DFT results

crystal  case  functional  remark  in-plane (⊥ c) lattice thermal conductivity at 300 K [W/(m K)]  lattice thermal conductivity along the c axis at 300 K [W/(m K)]
4H-silicon carbide  Mg_C center, 4H polytype, quasi-cubic (k) C site, charge +4, Mg relaxed off the site, like an interstitial beside a vacancy, no free-carrier scattering, 1e20 defects/cm³  PBEsol (partly with r²SCAN force constants) + T-matrix and Boltzmann transport  the same calculation in r2SCAN missed its lab check on dopants that give free carriers; the defect's scattering is probably a little low; from a small supercell, whose images affect the defect strongly; rough, as an atom is too loosely held to be harmonic  131  139